DFT results

Crystal	Case	Functional	Remark	Computed mean energy of the majority-spin Nb d level in the gap above the valence band edge [eV]	Computed majority-spin in-gap Nb d level, bottom relative to E_VBM [eV]	Computed top of the majority-spin Nb d impurity band in the band gap, measured from the valence band maximum [eV]	Occupancy of the majority-spin in-gap Nb d level [%]	Nb weight of the majority-spin Nb d level in the band gap [%]
niobium-doped GeO₂ in the rutile (P42/mnm) structure (Nb on 4.17% of Ge sites, 1.5×10²¹ Nb atoms per cm³)	periodically repeated neutral dopants, lattice constants fixed at the undoped r2SCAN values, no SOC	TASK on r2SCAN geometries	not checked against measurements	2.75	2.74	2.76	100	80